{"compound": "Mg₃Zr₅", "space_group": "Cmmm, no. 65", "method": "r2SCAN", "plasma frequency [eV]": 2.47, "rms Fermi velocity [×10⁵ m/s]": 2.24, "resistivity times mean free path [×10⁻¹⁶ Ω m²]": 19.4, "lowest plasma frequency [eV]": 2.25, "highest plasma frequency [eV]": 2.86, "resistivity times mean free path along best axis [×10⁻¹⁶ Ω m²]": 14.5}
{"compound": "MnFePd₆", "space_group": "P4/mmm, no. 123", "method": "r2SCAN", "elastic constant (C11) [GPa]": 228, "elastic constant (C12) [GPa]": 149, "elastic constant (C13) [GPa]": 148, "elastic constant (C33) [GPa]": 230, "elastic constant (C44) [GPa]": 93.7, "elastic constant (C66) [GPa]": 93.2}
{"compound": "K₂Cr₂GeSe₆", "space_group": "C2/m, no. 12", "method": "r2SCAN+rVV10", "electron density of states mass [m_e]": 3.0, "effective density of conduction states at 300 K [per cm³]": 1.3e+20, "distance to the next conduction band of its spin [eV]": 0.05, "hole mass [m_e]": 0.85, "hole density of states mass [m_e]": 2.2, "effective density of valence states at 300 K [per cm³]": 8.2e+19}
{"compound": "V₂CrPt₉", "space_group": "P4/mmm, no. 123", "method": "r2SCAN", "mean Bader charge (V) [e]": 1.42, "mean Bader charge (Cr) [e]": 1.15, "mean Bader charge (Pt) [e]": -0.44}
{"compound": "tachyhydrite (CaMg₂Cl₆·12H₂O)", "method": "r2SCAN+rVV10", "distance to the next valence band [eV]": 0.00}
{"compound": "HgGaSbTe", "space_group": "R3m", "method": "GW (G0W0 from HSE06)", "calculated least direct gap [eV]": 0.33, "quasiparticle weight at valence top": 0.75, "quasiparticle weight at conduction bottom": 0.76}
{"compound": "BaGa₂As₂", "space_group": "P2/m, no. 10", "method": "r2SCAN+rVV10", "hole mass (at 17° from a) [m_e]": 0.11, "hole mass (along b) [m_e]": 0.42, "hole mass (at 17° from the normal to the ab plane) [m_e]": 0.56}
{"compound": "K₂SrMgBr₆", "space_group": "P2₁/c, no. 14", "method": "r2SCAN+rVV10", "energy above hull [meV/atom]": 29, "cohesive energy [eV/atom]": 3.47, "density [g/cm³]": 3.50}
{"compound": "Y₂NiTe", "space_group": "Cmcm, no. 63", "method": "r2SCAN", "mean Bader basin volume (Y) [Å³]": 17.3, "mean Bader basin volume (Ni) [Å³]": 26.0, "mean Bader basin volume (Te) [Å³]": 38.9}
{"compound": "LiTaO3", "space_group": "P-1", "method": "r2SCAN", "elastic constant (C44) [GPa]": 22.6, "elastic constant (C55) [GPa]": 38.8, "elastic constant (C66) [GPa]": 24.0, "elastic constant (C14) [GPa]": 3.1, "elastic constant (C15) [GPa]": 4.5, "elastic constant (C16) [GPa]": -4.6}
{"compound": "Ba₃PbCl₈", "space_group": "I4/mmm, no. 139", "method": "r2SCAN+rVV10", "energy above hull [meV/atom]": 26, "cohesive energy [eV/atom]": 4.30, "density [g/cm³]": 4.01, "formation energy with spin-orbit coupling [eV/atom]": -2.585}
{"compound": "AgCuSn₂Te₄", "space_group": "Fmm2, no. 42", "method": "r2SCAN+rVV10", "elastic constant (C44) [GPa]": 19.6, "elastic constant (C55) [GPa]": 16.3, "elastic constant (C66) [GPa]": 13.8}